PBEsol on HSE06 geometries run on wurtzite ZnO (P63mc), Co on Zn's site, charge +1, spin 2, about Cs symmetry, nucleus: Zn with 4 O at 1.96 to 2.02 Å, 3.24 Å from the atom with the most spin (remark: not a gapped ground state in this method; the isotropic part lacks core polarization) finished: isotropic hyperfine coupling constant of ⁶⁷Zn = 0.45 MHz, ⁶⁷Zn anisotropic hyperfine constant b (A∥ = a + 2b) = 0.38 MHz
DD-PBE0 on HSE06 geometries run on InGaZnO4 (P2/m), Si on Ga's site next to interstitial O, Ga and Zn ordered in rows, charge 0, spin 1/2, about C1 symmetry, nucleus: Zn with 5 O at 2.00 to 2.28 Å, 2.36 Å from the atom with the most spin (remark: this charge is never the stable one; the isotropic part lacks core polarization) finished: isotropic hyperfine coupling constant of ⁶⁷Zn = -9.50 MHz, ⁶⁷Zn anisotropic hyperfine constant b (A∥ = a + 2b) = 1.57 MHz